DFT results

At the RPBE//rev-vdW-DF2 level, the RhCl(CO)2 + Si → Rh(CO)2 + SiCl reaction with all species adsorbed on Rh(211) (remark: the barrier may be too low, as DFT didn't follow the whole path; a much lower path may exist) shows a reaction barrier referenced to the separately adsorbed reactants of 1.43 eV. At the optB88-vdW//rev-vdW-DF2 level, the N2H4 + F → NH2NH + HF reaction with all species adsorbed on Ru(0001) (remark: the same calculation in rev-vdW-DF2 missed its lab check; a lower minimum lies just before the saddle) shows a reaction barrier referenced to the separately adsorbed reactants of 0.41 eV. According to RPBE//rev-vdW-DF2, the reaction Ni(Me-amd)* + H* → Ni* + HMe-amd* on Al/Ni-terminated NiAl(110) (HMe-amd: N,N'-dimethylacetamidine, Me-amd: N,N'-dimethylacetamidinate) (remark: the saddle is only one stage's, and another may be higher; DFT didn't follow the whole path) has a reaction barrier referenced to the separately adsorbed reactants of 1.25 eV. At the r²SCAN+rVV10//rev-vdW-DF2 level, the BH3 + F → BH2 + HF reaction with all species adsorbed on W(110) (remark: the same calculation in rev-vdW-DF2 missed its lab check) shows a reaction barrier referenced to the separately adsorbed reactants of 1.79 eV. According to optB88-vdW//rev-vdW-DF2, the CH2CH + O → C2H2 + OH reaction with all species adsorbed on Ir(111) (remark: the same calculation in rev-vdW-DF2 missed its lab check) has a reaction barrier referenced to the separately adsorbed reactants of 1.29 eV. At the r²SCAN+rVV10//rev-vdW-DF2 level, the reaction SiH4* + I* → SiH3* + HI* on Si-terminated NbSi2(10-12) (remark: the same calculation in rev-vdW-DF2 missed its lab check; a lower path, on which other bonds change too, may exist) shows a reaction barrier referenced to the separately adsorbed reactants of 1.81 eV. According to optB88-vdW//rev-vdW-DF2, Mo(acac)3(ad) + O(ad) → Mo(CH3C(O)CC(CH3)O)(acac)2(ad) + OH(ad) at the molybdenum (110) surface (acac: acetylacetonate) (remark: the same calculation in rev-vdW-DF2 missed its lab check; the barrier may be too low, as DFT didn't follow the whole path) has a reaction barrier referenced to the separately adsorbed reactants of 1.77 eV. At the rev-vdW-DF2 level, the reaction AlCl3* + CuCl* → AlCl4* + Cu* on Al-terminated θ-CuAl2(001) (remark: this method missed its lab check; the surface itself rearranges) shows a reaction barrier referenced to the separately adsorbed reactants of 0.63 eV. According to r²SCAN+rVV10//rev-vdW-DF2, the reaction MoF5* + H* → MoF4* + HF* on Si-terminated hexagonal MoSi2(10-11) (remark: the same calculation in rev-vdW-DF2 missed its lab check; the surface itself rearranges) has a reaction barrier referenced to the separately adsorbed reactants of 2.15 eV. According to optB88-vdW//rev-vdW-DF2, TiBr4(ads) + AlCl2(ads) → AlBrCl2(ads) + TiBr3(ads) on Al-terminated γ-TiAl(110) (remark: the same calculation in rev-vdW-DF2 missed its lab check) has a reaction barrier referenced to the separately adsorbed reactants of 0.35 eV. At the optB88-vdW//rev-vdW-DF2 level, the reaction TiCl* + H* → Ti* + HCl* on Al-terminated Al3Ti(110) (remark: the same calculation in rev-vdW-DF2 missed its lab check; a lower minimum lies just before the saddle) shows a reaction barrier referenced to the separately adsorbed reactants of 2.28 eV. At the r²SCAN+rVV10//rev-vdW-DF2 level, the reaction TiBr4* + H* → TiBr3* + HBr* on Si/Ti-terminated C54-TiSi2(131) (axes a < b < c) (remark: the same calculation in rev-vdW-DF2 missed its lab check; probably too high; only an estimate, as no saddle converged) shows a reaction barrier referenced to the separately adsorbed reactants of 1.35 eV.